DFT results

We ran HSE06@PBE on the (11-20) facet of YAlO$_3$ (yttrium orthoaluminate) in R-3c, #167 (10.6 Å film) and found that its ionization potential (IP) is 7.7 eV.

When a (110)-oriented chalcopyrite cadmium germanium phosphide surface (10.1 Å film) is calculated with revPBE, the ionization potential (IP) is 5.2 eV.